rev-vdW-DF2 predicts that the band of the Si-H stretch of SiH bonded to three Si (one mode per cell) at the reacting site before the step Si-H* + Si(nPr)(OMe)3 → Si-Si(nPr)(OMe)2* + MeOH on dimerized Si(100) slab (2×1 reconstruction, one terminal H per dimer atom) (1.2 nm² cell) (remark: not checked against measurements) has an infrared intensity per cell for polarization perpendicular to the surface of 17 km/mol.
rev-vdW-DF2 gives the band of the Si-O stretch of O bonded to Hf and Si (mixed with the motion of the slab's own bonds; Hf-O stretch of O bonded to Hf and Si; one mode per cell) at the reacting site after the step O-H* + HfCl4 → O-HfCl3* + HCl on amorphous SiO<sub>2</sub> with a surface OH density of 4.1 nm⁻² (1.5 nm² cell) (remark: not checked against measurements; one small patch, and a learned potential made the glass; the product may have lower forms) an infrared intensity per cell for polarization perpendicular to the surface of 280 km/mol.